Simulation summary

Q: What does SevenNet-0 (machine-learned potential) give for B8LaThW2 (space group No. 38) (+0.75% biaxial strain in the (001) plane)?
A: The E_strain is 1.048 meV atom⁻¹ and the half-trace of the in-plane stress tensor (compression negative) is 1.916 GPa.

Task: estimate the PET-OMat-S+D3(BJ) (machine-learned potential) result for trigonal Se (space group P3221) (-1.2% biaxial strain in the (10-10) plane).
Answer: E_strain 1.036 meV atom⁻¹ and half-trace of the in-plane stress tensor (compression negative) -0.550 GPa

Task: estimate the PET-OMat-S+D3(BJ) (machine-learned potential) result for InGaZnO4 (space group R3m) (+1.6% biaxial strain in the (0001) plane, other dimensions held).
Answer: E_strain 6.574 meV atom⁻¹ and half-trace of the in-plane stress tensor (compression negative) 5.328 GPa

Q: What does PET-MAD-S 1.6 (machine-learned potential) give for Ru2Ta3 (space group No. 123) (+1% biaxial strain in the (100) plane, other dimensions held)?
A: The E_strain is 4.151 meV atom⁻¹ and the half-trace of the in-plane stress tensor (compression negative) is 4.031 GPa.

Q: What does PET-MAD-S 1.6+D3(BJ) (machine-learned potential) give for a sheet of Bi3SbTe6 (+0.5% uniaxial strain along a shortest lattice vector)?
A: The E_strain is 0.119 meV atom⁻¹ and the 2D uniaxial stress σ (positive in tension) is 0.222 N/m.

Task: estimate the GFN1-xTB (tight binding) result for CuPt-ordered AlAs2Ga (+2% biaxial strain in the (0001) plane, other dimensions held).
Answer: E_strain 7.758 meV atom⁻¹ and half-trace of the in-plane stress tensor (compression negative) 2.579 GPa

Q: What does DFT (PBE) give for karrooite (MgTi2O5) (space group Cmcm) (+2% biaxial strain in the (001) plane)?
A: The E_strain is 9.463 meV atom⁻¹ and the half-trace of the in-plane stress tensor (compression negative) is 6.599 GPa.

Q: What does PBEsol+D3(BJ) give for Li8S3O (space group Pm-3m) (+2.25% biaxial strain in the (001) plane)?
A: The E_strain is 4.860 meV atom⁻¹ and the half-trace of the in-plane stress tensor (compression negative) is 2.623 GPa.

Q: What does CHGNet 0.3.0 (machine-learned potential) give for B6P (space group No. 166) (-2% biaxial strain in the (10-10) plane)?
A: The E_strain is 5.132 meV atom⁻¹ and the half-trace of the in-plane stress tensor (compression negative) is -4.820 GPa.

Q: What does vdW-DF give for ZrPt3Se8 (space group P2/m) (+1.6% biaxial strain in the (001) plane, other dimensions held) (remark: doubtful: it relaxed to a cell whose proportions differ from the given one's by over 8%)?
A: The E_strain is 5.275 meV atom⁻¹ and the half-trace of the in-plane stress tensor (compression negative) is 1.924 GPa.

Q: What does DFT (LDA) give for AlAsGaSb (space group No. 160) (+1% uniaxial strain along [0001])?
A: The E_strain is 0.823 meV atom⁻¹ and the uniaxial stress (+ tensile, − compressive) is 1.195 GPa.

Task: estimate the MACE-MPA-0 (machine-learned potential) result for AgCuMn2Sb2 (space group P-4m2) (+1.5% biaxial strain in the (001) plane).
Answer: E_strain 1.648 meV atom⁻¹ and half-trace of the in-plane stress tensor (compression negative) 0.911 GPa